Simulation summary

At the r2SCAN+rVV10 level, HgOsCl5 [P-1] shows a magnetization M of 0.04 μB per atom.
At the r2SCAN+U level, ZnV3O(PO4)3 [P21, No. 4] shows an effective valence band density of states (300 K) of 5.3e+20 per cm³, a ΔE to next VB (same spin) of 0.01 eV and an absolute VBM↑–VBM↓ separation of 1.90 eV.
At the DFT (r2SCAN) level, simple hexagonal Sn shows a g(E_F) of 0.47 per eV per atom.
According to DFT (r2SCAN), PtGe [C2/m, No. 12] has a C46 of -35.1 GPa.